{"formula": "KSrSb", "sg": "P6_3/mmc", "case": "H_i", "xc": "r2SCAN+rVV10, against HSE06's band edges", "donor ionization energy [eV]": 0.79, "interstitial hydrogen acceptor energy E_A − E_V [eV]": 0.28, "deepest defect level measured from the nearest band edge [eV]": 0.28}
{"formula": "SrMg2Sb2", "sg": "P-3m1", "case": "H_i", "xc": "r2SCAN, against HSE06's band edges", "donor ionization energy [eV]": 0.74, "interstitial hydrogen acceptor energy E_A − E_V [eV]": 0.77, "deepest defect level measured from the nearest band edge [eV]": 0.74}
{"formula": "K2NiF4-type Cs2CdCl4", "sg": "I4/mmm", "case": "S on Cl's site", "xc": "r2SCAN, against HSE06's band edges", "donor ionization energy [eV]": 2.82, "acceptor transition level relative to the valence band maximum [eV]": 2.43, "deepest defect level measured from the nearest band edge [eV]": 2.10}
{"formula": "La2SeS2", "sg": "Pnma", "case": "interstitial H", "xc": "r2SCAN, against HSE06's band edges", "donor ionization energy [eV]": 0.44, "interstitial hydrogen acceptor energy E_A − E_V [eV]": 1.06, "deepest defect level measured from the nearest band edge [eV]": 0.44}
{"formula": "Hg2CdZnS4", "sg": "I-4", "case": "In_Cd", "xc": "a hydrogen-like model (on r2SCAN+rVV10's band mass)", "remark": "a hydrogen-like estimate", "donor ionization energy [eV]": 0.01, "deepest defect level measured from the nearest band edge [eV]": 0.01}
{"formula": "TlSnBr3", "sg": "Cmcm", "case": "In on Sn's site", "xc": "r2SCAN+rVV10, against HSE06's band edges", "donor ionization energy [eV]": 1.12, "acceptor transition level relative to the valence band maximum [eV]": 1.12, "deepest defect level measured from the nearest band edge [eV]": 1.12}
{"formula": "SrPo (strontium polonide)", "sg": "Fm-3m", "case": "Na_Sr", "xc": "r2SCAN+rVV10, against HSE06's band edges", "donor ionization energy [eV]": 2.21, "E_A − E_V [eV]": 0.11, "deepest defect level measured from the nearest band edge [eV]": 0.11}
{"formula": "KAlTe2", "sg": "I4/mcm", "case": "Sb_Te", "xc": "r2SCAN+rVV10, against HSE06's band edges", "donor ionization energy [eV]": 2.25, "E_A − E_V [eV]": 1.13, "deepest defect level measured from the nearest band edge [eV]": 1.13}